Calculated properties

When an O atom (bonded to 2 In and 1 Zn; 3.53 Å from the defect) at an O vacancy (charge +2; the missing O was bonded to 2 In, 1 Ga and 1 Zn; nearest metals Ga at 2.1 Å, In at 2.4 Å, Zn at 2.6 Å, In at 2.8 Å and Zn at 3.2 Å) in amorphous InGaZnO4 is calculated with r2SCAN (remark: not checked against measurements; a learned potential made the glass; includes a lasting rearrangement of the glass; without the cell's charged background, about 0.2 eV higher per unit of positive charge; with the core hole its sign may differ), the O 1s BE shift (initial state only) vs. mean O BE of the defect-free film is -0.46 eV and the change in the atom's initial-state O 1s binding energy on introducing the defect is -0.18 eV. We ran r2SCAN on an O atom (bonded to 2 In and 1 Zn; to 3 In and 1 Zn without the defect; 3.66 Å from the defect) at interstitial H (charge -1; as a hydroxyl; nearest metals Zn at 2.4 Å, Zn at 2.4 Å, In at 2.5 Å, In at 2.6 Å and Zn at 3.4 Å) in indium zinc oxide (amorphous, 1 In per 3 Zn) (remark: not checked against measurements; a learned potential made the glass; it may ionize in a larger cell; metals trap two of the electrons, and in HSE06 such forms are almost never as stable as charge +1; without the cell's charged background, about 0.2 eV higher per unit of positive charge; with the core hole its sign may differ) and found that its O 1s BE shift (initial state only) vs. mean O BE of the defect-free film is -0.33 eV and its change in the atom's initial-state O 1s binding energy on introducing the defect is -0.63 eV. When an O atom (bonded to 1 In and 2 Ga; 3.64 Å from the defect) (the higher in shift of 2 such) at interstitial H (charge -1; as a hydroxyl; nearest metals Ga at 2.5 Å, Ga at 2.6 Å, Zn at 2.6 Å, In at 2.8 Å and Ga at 2.8 Å) in amorphous In-Ga-Zn oxide (In:Ga:Zn = 1:2:1) is calculated with r2SCAN (remark: not checked against measurements; a learned potential made the glass; it may ionize in a larger cell; metals trap two of the electrons, and in HSE06 such forms are almost never as stable as charge +1; without the cell's charged background, about 0.2 eV higher per unit of positive charge; with the core hole its sign may differ), the O 1s BE shift (initial state only) vs. mean O BE of the defect-free film is 0.15 eV and the change in the atom's initial-state O 1s binding energy on introducing the defect is -0.04 eV. When an O atom (bonded to 1 In, 1 Ga and 1 Zn; 3.85 Å from the defect) at interstitial H (charge -1; as a hydroxyl; nearest metals Zn at 2.4 Å, In at 2.7 Å, Ga at 2.7 Å, Zn at 2.7 Å and In at 2.8 Å) in amorphous In-Ga-Zn oxide (In:Ga:Zn = 1:3:2) is calculated with r2SCAN (remark: not checked against measurements; a learned potential made the glass; metals trap two of the electrons, and in HSE06 such forms are almost never as stable as charge +1; includes a lasting rearrangement of the glass; without the cell's charged background, about 0.2 eV higher per unit of positive charge; with the core hole its sign may differ), the O 1s BE shift (initial state only) vs. mean O BE of the defect-free film is -0.68 eV and the change in the atom's initial-state O 1s binding energy on introducing the defect is -0.49 eV. We ran r2SCAN on an O atom (bonded to 1 In, 1 Ga and 2 Zn; 3.11 Å from the defect) at interstitial H (charge -1; as H on metal; nearest metals Ga at 1.6 Å, Ga at 2.4 Å, In at 2.4 Å, Zn at 2.5 Å and Zn at 3.2 Å) in amorphous In-Ga-Zn oxide (In:Ga:Zn = 1:1:2) (remark: not checked against measurements; a learned potential made the glass; usually not the lowest form at this charge; without the cell's charged background, about 0.2 eV higher per unit of positive charge; with the core hole its sign may differ) and found that its O 1s BE shift (initial state only) vs. mean O BE of the defect-free film is 0.25 eV and its change in the atom's initial-state O 1s binding energy on introducing the defect is 0.17 eV. We ran r2SCAN on an O atom (of a hydroxyl; neighbours Zn at 2.08 Å (which has 4 O), Zn at 2.13 Å (5 O), Zn at 2.16 Å (5 O); H at 0.978 Å; 0.98 Å from the defect) at interstitial H (charge -1; as a hydroxyl; nearest metals Zn at 2.3 Å, Zn at 2.4 Å, Zn at 2.8 Å, Zn at 2.8 Å and In at 2.8 Å) in amorphous In-Ga-Zn oxide (In:Ga:Zn = 5:1:6) (remark: not checked against measurements; a learned potential made the glass; it may ionize in a larger cell; metals trap two of the electrons, and in HSE06 such forms are almost never as stable as charge +1; includes a lasting rearrangement of the glass; without the cell's charged background, about 0.2 eV higher per unit of positive charge; with the core hole its sign may differ) and found that its O 1s BE shift (initial state only) vs. mean O BE of the defect-free film is 0.16 eV and its change in the atom's initial-state O 1s binding energy on introducing the defect is -0.15 eV.